First-principles data

[PBEsol on r²SCAN geometries] WSi₂ (I4/mmm), Ir solute, chemical-potential range limited by precipitation of the pure elements or by vacancies forming spontaneously, without other compounds as competing phases (remark: the same calculation in r2SCAN missed its lab check; may not be converged with the cell's size; this route is in doubt): equilibrium activation energy for diffusion by the W vacancy mechanism, relative to its most stable site (W-rich limit) = 9.48 eV, equilibrium activation energy for diffusion by the Si vacancy mechanism, relative to its most stable site (W-rich limit) = 2.84 eV, equilibrium activation energy for diffusion by the W vacancy mechanism, relative to its most stable site (Si-rich limit) = 8.14 eV, equilibrium activation energy for diffusion by the Si vacancy mechanism, relative to its most stable site (Si-rich limit) = 5.52 eV
[RPBE on r²SCAN geometries] WC (P-6m2), dissolved La, rich limits set by the pure elements or spontaneous vacancies, ignoring other compounds (remark: the same calculation in r2SCAN missed its lab check; may not be converged with the cell's size; this route is in doubt): equilibrium activation energy for diffusion by the W vacancy mechanism, relative to its most stable site (W-rich limit) = 8.48 eV, equilibrium activation energy for diffusion by the W vacancy mechanism, relative to its most stable site (C-rich limit) = 8.08 eV
[r2SCAN] W2C (P-31m), dissolved Be, rich limits set by the pure elements or spontaneous vacancies, ignoring other compounds (remark: this method missed its lab check): equilibrium activation energy for diffusion by the W vacancy mechanism, relative to its most stable site (W-rich limit) = 3.82 eV, equilibrium activation energy for diffusion by the W vacancy mechanism, relative to its most stable site (C-rich limit) = 3.77 eV